Q: What does HSE06 with spin-orbit coupling where it matters, at 300 K give for rhombohedral Sr2Cd2SbAsF2 (R3m)?
A: The density of states effective mass of holes calculated with the HSE06 hybrid functional is 0.68 m₀.

Task: estimate the HSE06 with spin-orbit coupling where it matters, at 300 K result for tetragonal Ba3Cd2As2F4 (I4/mmm).
Answer: density of states effective mass of holes calculated with the HSE06 hybrid functional 1.08 m₀